According to TASK, Cu2TiAl [Fm-3m] (remark: not checked against measurements) has a Fermi surface area summed over both spins of 26.6 Å⁻², a mean Fermi velocity of 5.84 ×10⁵ m/s and a density of states at the Fermi level of 0.379 states/(eV atom).
At the scalar-relativistic r2SCAN level, an isolated neutral Ca–Ge atom pair (lowest state found, repulsive part of V(R), classical collision of moving Ge with stationary Ca, lab-frame projectile energy) (remark: not checked against measurements) shows a nuclear stopping cross section (at 281 eV) of 488 eV Å², a nuclear stopping cross section (at 844 eV) of 855 eV Å², a nuclear stopping cross section (at 2812 eV) of 1410 eV Å² and a nuclear stopping cross section (at 8437 eV) of 2110 eV Å².
According to r2SCAN on r2SCAN+rVV10 geometries, an In atom (in CH3In; bonded to C, and to 2 Ru and 2 Al of the surface) of reacted InMe3 (split into CH3In (on Al and Ru) and 2 × CH3 (on Al and Ru)) on bare, unpassivated (110) RuAl (θ = 1.00 nm⁻²) (remark: other products may be lower) has a Bader charge of In (ground state) of 0.60 e, a Bader charge of In (with the core hole, counting its charge) of 0.54 e and an adsorbate's gain of Bader electrons with the core hole (which overstates the charge transfer) of 1.05.
According to DD-PBE0, F on O's site in amorphous InGaZnO4 of low density (4.75 g/cm³) (Fermi level at the conduction band minimum, against ½F2 and ½O2) (remark: a learned potential made the glass; not checked against measurements; some of its traps are shallow in r2SCAN, and may ionise in a larger cell) has a standard deviation over sites of the formation energy (charge -1) of 0.53 eV.
According to GGA-PBEsol, polar orthorhombic (Pca21) HfO2 with Y on 6.25% of the cation sites and Ta on 6.25% of the cation sites (zero pressure, one Hf28Y2Ta2O64 SQS) (remark: not checked against measurements) has a Hill bulk modulus of 215 GPa and a Hill shear modulus of 110 GPa.
According to ωB97X-D3(BJ), the reactant complex of the gas-phase protolysis WH2Cp2 + HCl → WHCp2Cl + H2 (spin singlet) has a H-H distance (bond that the reaction forms) of 1.68 Å and a H-H Mayer bond order (bond that the reaction forms) of 0.04.
At the r2SCAN+rVV10 level, a metal–ferroelectric–metal stack (P4mm PbTiO3 (001) film, IrAl (001) electrodes with Ir termination, short-circuited) (16 cation planes thick, ending in TiO2 below and PbO above, CsCl-type IrAl strained to fit the film, abrupt single-domain model, polarized away from the top interface, at the interface that the polarization points away from) (remark: not checked against measurements; the electrode is strained by up to 8.3%) shows a distance from the film's outermost cations to the electrode's first plane of 2.57 Å, a buckling of the electrode's first plane of 0.21 Å, a Bader charge of the nearer half of the electrode of 1.22 e/nm², a mean Bader charge of the film's outermost O of -1.09 e and a greatest height of the film's O beyond its outermost cations of 0.49 Å.
At the r2SCAN+rVV10 level, iridium (111) surface, bare before adsorption, with 7.9 × 10¹⁴ F atoms/cm² adsorbed (0.76 nm² surface cell) (remark: this method missed its lab check on level shifts) shows a work function of 7.70 eV and a change in work function from the unmodified surface of 2.05 eV.
According to r2SCAN+rVV10, the band of the Si-Si stretch of Si bonded to three C and Si (mixed with the motion of the slab's own bonds; one mode per cell) at the reacting site after the step Si-H* + SiMe3(NMe2) → Si-SiMe3* + HNMe2 on Si(111) slab with a single H atom adsorbed on every top-layer atom (cell area 1.2 nm²) (remark: the product may have lower forms; less sure, as it couples to atoms that were held) has a share of the named motion in the band of 60 %.
According to r2SCAN+rVV10, Si(nPr)Cl3 adsorbed on Ru(0001), with a quarter layer of O in hcp hollows (2×2) (coverage 0.99 per nm², reacted: split into SiC3H7Cl (on O and Ru) and 2 × Cl (on Ru), 2 Si-Cl bonds opened) (remark: not checked against measurements; other products may be lower) has a reactive adsorption energy from the gas (negative if exothermic) of -2.88 eV.
At the harmonic transition-state theory on RPBE//rev-vdW-DF2 level, the surface reaction of acac ligands with adsorbed HCOOH to adsorbed Hacac and HCOO on Co(0001) (Hacac: acetylacetone (enol), acac: acetylacetonate) shows a log10 of the forward rate constant in s⁻¹ (200 °C, per site at unit coverages) of 3.6, a log10 of the forward rate constant in s⁻¹ (300 °C, per site at unit coverages) of 5.1, a log10 of the forward rate constant in s⁻¹ (400 °C, per site at unit coverages) of 6.1 and a log10 of the backward rate constant in s⁻¹ (300 °C, per site at unit coverages) of 5.6.
At the r2SCAN meta-GGA level, indium-site nickel (NiIn) in cubic In2O3 (at the In site with 6 O neighbors (average distance 2.18 Å), spin moment 0 μB in the +1 charge state and 1 μB in the 0 charge state) shows a mass-weighted displacement ΔQ between the charge states (+1/0) of 2.03 amu^½ Å and a largest displacement of an atom between the charge states (+1/0) of 0.23 Å.
According to B2GP-PLYP-D3(BJ)//ωB97X-D3(BJ), the gas-phase dissociation SiF2(OSiMe3) → SiF2 + OSiMe3 (remark: not checked against measurements) has a bond dissociation energy at 0 K of 3.83 eV.
At the one-shot HSE06 on r2SCAN+rVV10 orbitals and geometries level, a vacuum-separated HfO2 (101) slab containing 8 cation planes and constructed from the non-centrosymmetric orthorhombic structure (space group Pca2_1) (polar axis: c, surface substitution: one O by 2 F, substitutions per face: 2, cell area: 36 Å²) (remark: not checked against measurements; it may have no barrier to the lower form; only metastable) shows a change in ionisation energy from the bare film (from the bulk band edge, mean of both faces) of 2.42 eV.
According to CCSD(T)//ωB97X-D3(BJ), the electron-impact fragmentation of CClBr2I gas into the cation CClBr2⁺ and the atomic anion I⁻ (remark: not checked against measurements) has a thermochemical threshold energy at 0 K of 6.60 eV.
At the r2SCAN meta-GGA level, an O atom (bonded to 1 In and 3 Zn; 3.46 Å from the defect) at interstitial H (charge -1; as a hydroxyl; nearest metals In at 2.3 Å, In at 2.7 Å, Zn at 2.8 Å, In at 2.8 Å and Zn at 3.0 Å) in amorphous In-Zn mixed oxide with a molar In-to-Zn ratio of 1:1 (remark: not checked against measurements; a learned potential made the glass; it may ionize in a larger cell; metals trap two of the electrons, and in HSE06 such forms are almost never as stable as charge +1; includes a lasting rearrangement of the glass; without the cell's charged background, about 0.2 eV higher per unit of positive charge; with the core hole its sign may differ) shows an initial-state O 1s binding-energy shift (relative to its element's mean in the defect-free film) of 0.05 eV and an initial-state O 1s binding-energy shift (relative to the same atom without the defect) of 0.29 eV.